DFT results

Formula & Symmetry & Case & Functional & Remark & Result & lab value \\
\hline
In2SeS & - & sheet & PBE & doubtful & orientationally averaged effective hole mass (harmonic average) 3.531 m0 & - \\
Sc2In2GaN5 & R3m & +2% uniaxial strain along [0001] & r2SCAN & - & orientationally averaged effective hole mass (harmonic average) 0.474 m0 & - \\
Cu2Al2Se3Te & No. 5 & ε_[100] = -0.8%, uniaxial & PBE & - & orientationally averaged effective hole mass (harmonic average) 0.302 m0; ΔE vs. the undeformed cell 0.309 meV per atom; uniaxial stress σ (positive in tension) -0.490 GPa & - \\
LiSbO2 & No. 156 & at p = 2 GPa & r2SCAN+rVV10 & doubtful: it relaxed to a cell whose proportions differ from the given one's by over 8% & orientationally averaged effective hole mass (harmonic average) 1.004 m0 & - \\
indium(III) phosphide & - & ε_[111] = -1%, uniaxial & r2SCAN+rVV10 & - & orientationally averaged effective hole mass (harmonic average) 0.176 m0 & unstrained InP (F-43m): hole mass = 0.64 m_e \\
Ta3NbO10 & No. 25 & (100) plane strained biaxially by +1% & PBEsol & - & orientationally averaged effective hole mass (harmonic average) 1.854 m0; ΔE vs. the undeformed cell 3.931 meV per atom; direction-averaged in-plane stress σ_ip (positive for tension) 4.984 GPa & - \\
Ba2ZrHfO6 & No. 225 & - & PBEsol & doubtful & orientationally averaged effective hole mass (harmonic average) 1.202 m0 & - \\
In2GaAlO6 & No. 187 & ε_[0001] = +1.6%, uniaxial & PBEsol+D3(BJ) & doubtful & orientationally averaged effective hole mass (harmonic average) 1.964 m0 & - \\
Ag6InAuS4 & No. 148 & - & PBEsol & - & orientationally averaged effective hole mass (harmonic average) 1.485 m0 & - \\
LaYAl2O6 & No. 121 & ε_[001] = -1.5%, uniaxial & PBE & doubtful & orientationally averaged effective hole mass (harmonic average) 1.168 m0 & - \\
Pb8SSe7 & No. 38 & - & rev-vdW-DF2 & - & orientationally averaged effective hole mass (harmonic average) 0.116 m0 & - \\
cristobalite-type boron phosphate & No. 82 & (001) plane strained biaxially by -0.8% & mBJ & - & orientationally averaged effective hole mass (harmonic average) 4.508 m0 & - \\
WMo3S8 & No. 187 & [11-20] axis strained by +1.5%, remaining dimensions unchanged & r2SCAN & - & orientationally averaged effective hole mass (harmonic average) 0.661 m0 & - \\
Pb6S5Se & No. 187 & - & PW91 & - & orientationally averaged effective hole mass (harmonic average) 0.302 m0 & - \\
HfGe4SiN8 & No. 160 & - & PBEsol & - & orientationally averaged effective hole mass (harmonic average) 0.781 m0; VRH shear modulus G 119.8 GPa; Young's modulus E in the Hill approximation 307.1 GPa; elastic constant C11 424.6 GPa; elastic constant C12 155.4 GPa & - \\
AlPb2TaO6 & No. 25 & lattice fixed to that of ScPb2TaO6 & PBE & doubtful & orientationally averaged effective hole mass (harmonic average) 0.756 m0 & - \\